Crystal, Method, Remark, Reaction energy (each species adsorbed separately) [eV]
CH₃CH₂C(O)CHCHCHCH* → CH₃CH₂C(O)CHCHCCH* + H* on Mo(110), rev-vdW-DF2, not checked against measurements, -0.67